Calculated properties

Q: What does PET-OMAD-S (machine-learned potential) give for Ag3Tl2BiO6 (#12) (-0.8% equibiaxial strain in (100)) (remark: without LO-TO splitting)?
A: The highest zone-center phonon frequency is 537 cm-1.

Task: estimate the PET-MAD-S 1.6 (machine-learned potential) result for Mg3PdAl3Ge2 (#189).
Answer: bulk modulus 70 GPa

Q: What does DFT-r2SCAN give for Ba3Sc2Cu2O5S2 (#139) (uniaxial strain ε = -0.75% along [001])?
A: The mean transverse strain is 0.182 %.

Task: estimate the DFT-PBEsol result for ordered Mg0.2Zn0.8S0.2Se0.8 (#119) (uniaxial strain ε = +2% along [001]).
Answer: lowest optical phonon at the zone centre (negative if imaginary) 45.94 cm⁻¹

Q: What does DFT-HSE06 give for In6AsP2Sb3 (#12)?
A: The density of states within about 0.4 eV of the Fermi level is 0.384 states/eV per atom.

Q: What does r²SCAN+rVV10 give for MgGa2SeSTe2 (#1)?
A: The hole mass (harmonic mean over directions) is 0.349 m_e.

Q: What does DFT-HSE06 give for NaLi2BiCl6 (#146) (in the NaLi2BiBr6 lattice)?
A: The lowest optical phonon at the zone centre (negative if imaginary) is 50.36 cm⁻¹.

Task: estimate the rVV10 result for CaMnBrCl5 (P1).
Answer: mean electron effective mass 1.32 m_e